With DFT-PBEsol, we obtain for rhombohedral TiCuAl<sub>2</sub> in R-3m a density of states within about 0.4 eV of the Fermi level of 0.741 states/eV per atom.

With DFT-HSE06, we obtain for neutral Mo on the vanadium site in rhombohedral V<sub>3</sub>Mo<sub>4</sub> in R-3 (28-atom host supercell) a density of states within about 0.4 eV of the Fermi level of 0.531 states/eV per atom.

With MS-PBEl, we obtain for Sn substituting for In in Ni9InSb2 in P4/mmm (1 in 4) a density of states within about 0.4 eV of the Fermi level of 0.685 states/eV per atom.

With DFT-r2SCAN, we obtain for SrNi4Sn2 in I4/mcm a density of states within about 0.4 eV of the Fermi level of 0.748 states/eV per atom.

With GAM, we obtain for As incorporated on the Se sublattice in tetragonal MnFe<sub>3</sub>Se<sub>4</sub> in P-42m (1-in-16 replacement) a density of states within about 0.4 eV of the Fermi level of 0.799 states/eV per atom, a net spin moment of the cell of 0.090 μB and a largest spin moment on one atom of 3.058 μB.

Calculations on Ba3Ga4Si2 in C2/m with DFT-r2SCAN yield a density of states within about 0.4 eV of the Fermi level of 0.419 states/eV per atom.

Calculations on tetragonal ZrTiIr<sub>2</sub>Co<sub>2</sub>Zn<sub>2</sub> in P-4m2 with MS1 (remark: doubtful: the average over energy may be far from the value at the Fermi level itself, and can even change the other way) yield a density of states within about 0.4 eV of the Fermi level of 0.304 states/eV per atom.

Calculations on neutral Co on the Zr site in tetragonal Zr<sub>2</sub>CoNi<sub>3</sub>Si<sub>4</sub> in P-4m2 (40-atom host supercell) with DFT (LDA) yield a density of states within about 0.4 eV of the Fermi level of 0.549 states/eV per atom.